DFT results

| formula | symmetry | functional | result |
|---|---|---|---|
| monoclinic La8CuIn2 intermetallic | C2/m | DFT (r2SCAN) | La 5d PDOS at EF (states/eV/La atom) 0.80; La 4f PDOS at EF (states/eV/La atom) 0.098; Cu 3d PDOS at EF (states/eV/Cu atom) 0.10; In 5s PDOS at EF (states/eV/In atom) 0.016; In 5p PDOS at EF (states/eV/In atom) 0.21 |
| monoclinic C6H4BrClO | P21/c | r2SCAN+rVV10 shifted to the HSE06 gap | long-wavelength refractive index 1.81; ion-clamped dielectric constant 3.29; index of refraction n for 589 nm light 1.86; optical birefringence (λ → ∞) 0.339; optical birefringence at 589 nm 0.377; V-number 23 |